a mean-field microkinetic model on rev-vdW-DF2 (worse than guessing on published processes) gives MoOCl$_{4}$/SiH$_{2}$I$_{2}$ thermal ALD of Mo$_{3}$Si (MoOCl$_{4}$ dosed first) on Si-terminated Mo$_{3}$Si(110) (doses: 10 Pa for 2 s then 100 Pa for 10 s, with 5 s purges) (remark: this model missed its lab check; some by-products' volatility is assumed; saturation is unsure, as dense layers rebuild the surface; by-products leave only because the model's crowding weakens their binding; self-limited growth, off the film's composition; the amount may depend on the film's assumed reach; not yet steady) a net Mo atom uptake per ALD cycle at 400 °C of 1.2 atoms/nm² and a net Si atom uptake per ALD cycle at 400 °C of 2.4 atoms/nm².

a mean-field microkinetic model on r2SCAN+rVV10//rev-vdW-DF2 (worse than guessing on published processes) predicts that thermal ALD of Mo on Mo(110) from MoH2Cp2, then O2, then CH3OH (doses: 10 Pa for 2 s then 100 Pa for 10 s then 100 Pa for 10 s, with 5 s purges) (remark: this model missed its lab check; the precursor already loosens a ligand as it lands; the model has no sink for the precursor's carbon, so any that stays limits growth; saturation is unsure, as dense layers rebuild the surface; self-limited growth, with solid MoO2 favoured; the cycles swing, perhaps falsely, and their mean is taken) has a net Mo atom uptake per ALD cycle at 100 °C of 0.59 atoms/nm².

a mean-field microkinetic model on RPBE//rev-vdW-DF2 (worse than guessing on published processes) gives thermal ALD of MoSi2 on Mo/Si-terminated tetragonal MoSi2(110) from Mo((CH3)3CN)2(N(CH3)2)2, then SiH4, then H2 (doses: 10 Pa for 2 s then 100 Pa for 10 s then 100 Pa for 10 s, with 5 s purges) (remark: this model missed its lab check; growth from the precursor alone may be false; the model has no sink for the precursor's carbon, so any that stays limits growth; saturation is unsure, as dense layers rebuild the surface; no growth of MoSi2; that may be false, as this functional puts deposition too far uphill) a net Mo atom uptake per ALD cycle at 100 °C of 0.00 atoms/nm², a net Si atom uptake per ALD cycle at 100 °C of 0.00 atoms/nm², a net Mo atom uptake per ALD cycle at 200 °C of 0.00 atoms/nm², a net Si atom uptake per ALD cycle at 200 °C of 0.00 atoms/nm², a net Mo atom uptake per ALD cycle at 300 °C of 0.00 atoms/nm² and a net Si atom uptake per ALD cycle at 300 °C of 0.00 atoms/nm².

a mean-field microkinetic model on RPBE//rev-vdW-DF2 (worse than guessing on published processes) predicts that thermal ALD of Mo5Si3 on Si-terminated Mo5Si3(110) from Mo(CO)6, then SiH3CH3 (doses: 10 Pa for 2 s then 100 Pa for 10 s, with 5 s purges) (remark: this model missed its lab check; growth from the precursor alone may be false; the model has no sink for the precursor's carbon, so any that stays limits growth; saturation is unsure, as dense layers rebuild the surface; no growth of Mo5Si3, with solid C favoured; that may be false, as this functional puts deposition too far uphill) has a net Mo atom uptake per ALD cycle at 100 °C of 0.00 atoms/nm², a net Si atom uptake per ALD cycle at 100 °C of 0.00 atoms/nm², a net Mo atom uptake per ALD cycle at 200 °C of 0.00 atoms/nm², a net Si atom uptake per ALD cycle at 200 °C of 0.0066 atoms/nm², a net Mo atom uptake per ALD cycle at 300 °C of 0.00 atoms/nm² and a net Si atom uptake per ALD cycle at 300 °C of 0.00 atoms/nm².

a mean-field microkinetic model on optB88-vdW//rev-vdW-DF2 (worse than guessing on published processes) gives thermal (non-plasma) ALD of Mo$_{2}$N on the Mo/N-terminated β-Mo$_{2}$N(001) surface, MoF$_{6}$ first, then NH$_{3}$, then H$_{2}$ (doses: 10 Pa for 2 s then 100 Pa for 10 s then 100 Pa for 10 s, with 5 s purges) (remark: this model missed its lab check; the model lacks some of a nitride's states, so a lack of growth may be false; saturation is unsure, as dense layers rebuild the surface; no growth of Mo2N; that may be false, as this functional puts deposition too far uphill) a net Mo atom uptake per ALD cycle at 100 °C of 0.00 atoms/nm², a net N atom uptake per ALD cycle at 100 °C of 0.00 atoms/nm², a net Mo atom uptake per ALD cycle at 200 °C of 0.00 atoms/nm², a net N atom uptake per ALD cycle at 200 °C of 0.00 atoms/nm², a net Mo atom uptake per ALD cycle at 300 °C of 0.00 atoms/nm² and a net N atom uptake per ALD cycle at 300 °C of 0.00 atoms/nm².